DFT-r2SCAN predicts that monoclinic HfSnSi2O7 (C2) has an occupation n_3p per Si atom of 0.9, a VBM-referenced center of mass of the occupied Si 3p partial DOS of -5.86 eV, an occupation n_2p per O atom of 5.1 and a VBM-referenced center of mass of the occupied O 2p partial DOS of -4.18 eV.

DFT-r2SCAN gives Y6ScZn2 (C2/m) an yttrium 4d density of states at the Fermi energy per eV per yttrium atom of 0.85, a scandium 3d density of states at the Fermi energy per eV per scandium atom of 1.02 and a zinc 3d density of states at the Fermi energy per eV per zinc atom of 0.011.